With LC-ωPBE-D3(BJ)/SMD//B3LYP-D4 with no outer waters and a literature proton hydration energy, we obtain for the aqueous equilibrium [Bi(C6H5O7)(H2O)4] ⇌ [Bi(C6H4O7)(H2O)3]⁻ + H2O + H⁺ (ligand, in any protonation state: citrate) (remark: the same calculation in ωB97M-V/SMD missed its lab check; the method's mean absolute error on like measurements is 4.1 log units) a −log Ka at 25 °C of 7.1.
With LC-ωPBE, we obtain for the As_2O≡Ga• defect near the interface of Al2O3 on cation-ended In0.5Ga0.5As(001) (0.5 Å into the In0.5Ga0.5As from interface 1, the upper cation-terminated (001) face of In0.5Ga0.5As against Al2O3, total charge 0, reaction: Ga• + HF → Ga-F + H) (remark: one path at one site in one model; the released atom ends up bonded, not free; an end point may not be fully relaxed; more than one step, with one saddle converged; not checked against measurements) a relative energy of the transition state (zero: separated neutral dangling bond and HF gas molecule) of 0.27 eV.
With rev-vdW-DF2//r2SCAN+rVV10, we obtain for the reaction HCl(g) → Cl(surface) + 1/2 H2(g) on Cl/Rh(100) with 0.9 Cl atoms nm⁻² adsorbed on the originally clean surface (periodic surface cell, 1.15 nm² in area) (remark: r2SCAN+rVV10 missed its lab check) a coverage-averaged reaction energy, 0 → this coverage of -1.54 eV.
Calculations on Al(CH3)3* → Al(CH3)2* + CH3* on the (110) face of NiAl, Al/Ni-terminated, with 5.3 CH3 nm⁻² preadsorbed (slab area 0.94 × 10⁻¹⁴ cm² per cell) with r2SCAN+rVV10//rev-vdW-DF2 (remark: this method puts whole depositions too far uphill) yield a ΔrE for separately adsorbed species of -0.36 eV.
Calculations on thermal (plasma-free) ALD of Mo on Mo(321), Mo(CO)6 + O2 chemistry (doses: 10 Pa for 2 s then 100 Pa for 10 s, with 5 s purges) with a mean-field microkinetic model on RPBE//rev-vdW-DF2 (worse than guessing on published processes) (remark: this model missed its lab check; the growth of metal is probably false, as such processes give oxides; every site acts as a step edge in the model; the model has no sink for the precursor's carbon, so any that stays limits growth; saturation is unsure, as dense layers rebuild the surface; unlimited, CVD-like growth from an endless supply of gas; the precursor alone deposits more if its residues can form a compound) yield a net Mo gain per ALD cycle at a substrate temperature of 100 °C of 350 atoms/nm².
Calculations on a Cr-on-In substitution in c-In2O3 (charge +2, spin 1/2, on the In site with 6 O at a mean 2.19 Å, about C2 symmetry, nucleus: In with 6 O at 2.09 to 2.37 Å, 3.86 Å from the atom with the most spin, mean of 2 alike) with DD-PBE0 on HSE06 geometries (remark: the isotropic part lacks core polarization) yield an A_iso(¹¹⁵In) of 27.4 MHz and a ¹¹⁵In anisotropic HF coupling A_aniso (A∥ = A_iso + 2A_aniso) of 0.58 MHz.
With G0W0@ωB97X-D3(BJ)//ωB97X-D3(BJ), we obtain for gaseous MoO2(acac) (name: (acetylacetonato)dioxomolybdenum) (remark: not checked against measurements) a binding energy of occupied level 25, counted from the highest, with levels of like energy grouped of 23.6 eV, a binding energy of occupied level 26, counted from the highest, with levels of like energy grouped of 24.9 eV, a binding energy of occupied level 27, counted from the highest, with levels of like energy grouped of 25.7 eV, a binding energy of occupied level 28, counted from the highest, with levels of like energy grouped of 26.8 eV, a binding energy of occupied level 29, counted from the highest, with levels of like energy grouped of 27.4 eV and a binding energy of occupied level 30, counted from the highest, with levels of like energy grouped of 32.6 eV.
Calculations on the etch step (*Ge)2(*GeH)GeBr + Br2(g) → (*Ge)2GeBr2 + *GeHBr (Br2 breaking the Ge-Ge dimer bond) on (100) germanium with a 2×1 dimer reconstruction and every dimer atom singly H-terminated (simulation box with 1.28 nm² in-plane area) with r2SCAN+rVV10 yield a r(Ge–Br) of the shorter new bond in the product of 2.33 angstrom and a length of the longer of the two newly formed Ge-Br bonds in the product of 2.34 angstrom.
Calculations on a surface N atom (bonded to 3 Si; 0.4 Å below the adsorbate-free surface's top heavy atom) beside reacted CF4 (split into CF2 (on N) and 2 × F (on Si)) on bare β-Si3N4(0001) (coverage 0.67 per nm²) with r2SCAN ΔSCF on r2SCAN+rVV10 geometries (remark: its lab check passed, but had no case like this; the surface is metastable, as it has a lower form; other products may be lower) yield a N 1s BE (vs. E_vac of the adsorbate-free surface, one-point calibration to experiment) of 403.48 eV, a XPS chemical shift of N 1s from the substrate component of 0.84 eV, an initial-state N 1s chemical shift referenced to the substrate signal of 0.91 eV and a final-state contribution to the N 1s core-level shift relative to the substrate peak of -0.07 eV.
With r2SCAN ΔSCF on r2SCAN+rVV10 geometries, we obtain for a C atom (bonded to 2 H and 2 C; one of 2 alike) of intact adsorbed BuNH2 on amorphous SiO2 with 4.1 F per nm² (coverage 0.69 per nm²) (remark: not checked against measurements; one small patch, and a learned potential made the glass; the surface is metastable, as it has a lower form) a core-level C 1s binding-energy shift (relative to C bonded to 2 H and 2 C in gaseous BuNH2, a mean over 2 such atoms) of 0.62 eV, an initial-state part of the C 1s shift (relative to C bonded to 2 H and 2 C in gaseous BuNH2, a mean over 2 such atoms) of 1.16 eV and a final-state (screening) part of the C 1s shift (relative to C bonded to 2 H and 2 C in gaseous BuNH2, a mean over 2 such atoms) of -0.54 eV.
With r2SCAN+rVV10, we obtain for a Ga atom (bonded to 3 C, and to O of the surface) of intact adsorbed GaMe3 on a-Si2N2O with 1.7 NH2/nm², 3.4 OH/nm² and 3.4 NH/nm² (θ = 0.85 nm⁻²) (remark: one small patch, and a learned potential made the glass; the surface is metastable, as it has a lower form) a smallest bond length d(Ga–C) of 1.97 angstrom, a maximum bond distance r_max(Ga–C) of 1.98 angstrom, a r(Ga_ads–O_surf) of 2.16 angstrom and a vertical position with respect to the top non-H surface atom prior to adsorption of 0.9 angstrom.
Calculations on the reaction Ni(acac)2* → Ni(acac)* + acac* on Al-terminated Ni2Al3(10-11) (acac: acetylacetonate) with harmonic transition-state theory on RPBE//rev-vdW-DF2 yield a log10 of the rate constant of the forward reaction in s⁻¹ at 200 °C of 11.1, a log10 of the rate constant of the forward reaction in s⁻¹ at 300 °C of 11.3, a log10 of the rate constant of the forward reaction in s⁻¹ at 400 °C of 11.5, a base-10 logarithm of the per-site reverse rate constant in s⁻¹ at 300 °C and unit coverages of 0.8 and a log10 of the reactive uptake coefficient per gas-surface collision at T = 300 °C of 0.0.
Calculations on atomic H on the Si-terminated MnP-type RhSi(011) surface (axes b < a < c, the most weakly bound atom of an adsorbed layer of 10.1 H atoms/nm² (8 per cell), with the others left on the surface, most stable site) with rev-vdW-DF2 yield a lowest of the three H normal-mode frequencies in a rigid host of 428 cm⁻¹, a wavenumber ν̃ of the second highest of three localised hydrogen vibrations in a static lattice of 472 cm⁻¹ and a vibrational wavenumber of H in the frozen host (highest of its three modes) of 1957 cm⁻¹.
With DFT (PBEsol), we obtain for structurally amorphous Co65Mo35 (quenched melt, initial moments set parallel) (remark: a learned potential made the glass) a mean site moment size of 0.29 μB and a maximum on-site moment magnitude of 1.32 μB.
With r2SCAN with HSE06 band edges + a polaron self-interaction correction, we obtain for an Au-on-Mg substitution in MgZn7Se8 (F-43m, no. 216) (chemically ordered alloy) (remark: spin-orbit coupling matters here, and is left out; less sure for a partly filled d or f shell; may be too deep; the host's gap may be too narrow; this method missed its lab check) an ε(0/1-) − Ev of 1.19 eV and an Ec − ε(0/1-) of 1.31 eV.
Calculations on a Ga atom (bonded to 4 O; to 5 O without the defect; 3.38 Å from the defect) at an O vacancy (charge 0; the missing O was bonded to 1 In and 2 Ga; nearest metals In at 1.5 Å, Ga at 1.9 Å, In at 3.2 Å, Ga at 3.2 Å and Ga at 3.4 Å) in amorphous In-Ga-O with In:Ga = 2:1 with r2SCAN meta-GGA (remark: not checked against measurements; a learned potential made the glass; includes a lasting rearrangement of the glass; with the core hole its sign may differ) yield a Ga 1s XPS binding energy shift (initial-state approximation) referenced to the mean of all Ga sites in the defect-free film of -0.13 eV and an initial-state chemical shift of the Ga 1s XPS binding energy from the same atom's defect-free value of 0.24 eV.